Calculated properties

amorphous SiO₂ bearing 4.1 OH per nm², with adsorbed B₂H₆ (coverage 0.69 per nm², intact) was studied in HSE06-D3//r2SCAN+rVV10 (remark: the same calculation in r2SCAN+rVV10 missed its lab check; one small patch, and a learned potential made the glass; the surface is metastable, as it has a lower form), where its E_ad (negative values indicate attraction to the surface) equals -0.45 eV. Within r2SCAN, NbRhSi (niobium rhodium silicide) (Pnma) (r2SCAN structure, axes b < a < c) is found to have a ballistic-limit conductance per cross-sectional area, current crossing the (111) plane of 0.157 ×10¹⁵ S/m². Within HSE06 (relaxed in HSE06), an O vacancy binding two H atoms in amorphous In-Ga-Zn-O (In:Ga:Zn = 2:3:1) (remark: a learned potential made the glass; not checked against measurements; in r2SCAN it would probably ionise first at some sites) is found to have a σ of the lowest single-hop E_m over sites (H transfer from metal to metal, charge 0) of 0.51 eV. Within HSE06-D3(BJ)//r2SCAN+rVV10, the reaction Si2H6(g) + H* → Si2H5* + H2(g) (exchange with a surface group; the molecule's Si atom gives one of its own H atoms to the leaving group, and takes the surface's) at a surface Si atom on Si(111) with hydrogen termination (1.15 nm² cell) (remark: not checked against measurements) is found to have a reactant adsorption energy (negative if bound) of -0.33 eV, a final-state energy with the by-product desorbed, referenced to the isolated reactants of -0.48 eV, an energy of reaction with all products still adsorbed, relative to the isolated reactants of -0.53 eV and an energy cost of releasing the product molecule from the surface into the gas phase of 0.06 eV.